Simulation summary

Q: What does r2SCAN+rVV10 give for polar orthorhombic (Pca21) ZrO2 with Mg on 3.12% of the cation sites and Ta on 6.25% of the cation sites (stress-free, one quasi-random Zr29Ta2MgO64 cell)?
A: The ⟨δ_polar⟩ of the anions from fluorite sites is 0.283 Å.

Task: estimate the r2SCAN+rVV10 result for polar orthorhombic Hf0.5Zr0.5O2 (S.G. 29, Pca21), 1.56% O site vacancies, uncompensated ((111) film at +2% biaxial strain, one quasi-random Hf16Zr16O63 cell).
Answer: ⟨δ_polar⟩ of the anions from fluorite sites 0.274 Å

Q: What does r2SCAN+rVV10 give for polar orthorhombic (Pca21) Hf0.5Zr0.5O2 with Zn on 3.12% of the cation sites and compensating vacancies on 1.56% of the O sites ((001) film at 0% biaxial strain, one quasi-random Zr16Hf15ZnO63 cell)?
A: The ⟨δ_polar⟩ of the anions from fluorite sites is 0.271 Å.